Calculated properties

orthorhombic CoNiAgIr [Pmm2, #25], +1% axial strain in the [010] direction by PBEsol → density of states within about 0.2 eV of the Fermi level 1.372 states/eV per atom, mean Fermi velocity 2.115 10⁵ m/s, spin polarisation near the Fermi level -40.06 %, largest spin moment on one atom 1.669 μB, energy relative to the unstrained cell 0.970 meV/atom, uniaxial stress, positive in tension 2.694 GPa
orthorhombic Zr₃WSi₂ [Fmm2, #42] by r²SCAN → density of states within about 0.2 eV of the Fermi level 0.564 states/eV per atom, Drude plasma energy (mean over directions) 3.703 eV, resistivity times mean free path, ρλ (mean over directions) 15.32 10⁻¹⁶ Ω m²